First-principles data

Formula, Space group, Functional, Result
RbTlCeF6, P42nm, r2SCAN, rubidium electric field gradient (V_zz) 3.39 ×10²¹ V/m²; Rb-site field-gradient asymmetry parameter 0.55; Rb quadrupolar coupling constant C_Q (absolute value) 10.9 MHz; position of the highest-frequency peak in the rubidium NQR spectrum 5.73 MHz; thallium electric field gradient (V_zz) 4.94 ×10²¹ V/m²; Tl-site field-gradient asymmetry parameter 0.77
Sc4SiCSb, Cmcm, r2SCAN, Sb 5s orbital occupancy per atom 1.6; Sb 5s-band center vs. E_F (occupied states) -10.28 eV; Sb 5p orbital occupancy per atom 4.0; Sb 5p-band center vs. E_F (occupied states) -3.49 eV
Cs4KPu3O12, Immm, r2SCAN shifted to the HSE06 gap, a-axis refractive index at 589 nm 2.31; refractive index n_b at 589 nm 2.65; refractive index at 589 nm for light polarized along c 2.18
Y2RhAl4Ge2, I4/mmm, r2SCAN, ratio of absorption cross-section to particle volume for a small sphere suspended in water at wavelengths of 400 to 700 nm 12 μm²/μm³; ratio of absorption cross-section to particle volume for a small sphere suspended in water at wavelengths of 700 to 1350 nm 6.0 μm²/μm³